Computed values

compound	space group	case	theory	remark	result
LaNiSb	P6₃/mmc, no. 194	-	optB88-vdW	without LO-TO splitting	maximum zone-center phonon frequency (no LO-TO splitting) 220 cm^-1
LiTiRhPb	F-43m	+1% uniaxial strain along [001]	AM05	-	static k value 36.3
Mg3ZnS4	R3m	-	optB88-vdW	-	calculated bandgap energy 2.61 eV
Li₂BeSiTe₄	I4̄, no. 82	under 6 GPa	HISS	-	calculated bandgap energy 2.19 eV
Sc₃Zr	I4/mmm, no. 139	-	PBEsol	-	atomic volume 22.8 A^3/atom
Cs₂NaAlCl₆	Fm3̄m, no. 225	-	M08-SO	-	calculated min. direct gap 8.106 eV
Mn₂FeGe	F4̄3m, no. 216	-	PBEsol	doubtful	mass density 8.860 g cm⁻³; mean distance to the closest neighbouring atom 2.439 Å; lattice parameter a 5.633 Å; mean Ge-site bond distance (CN = 8) 2.439 Å
indium(II) selenide	C2/m, no. 12	-	HSE06+D3	-	atomic volume 28.2 A^3/atom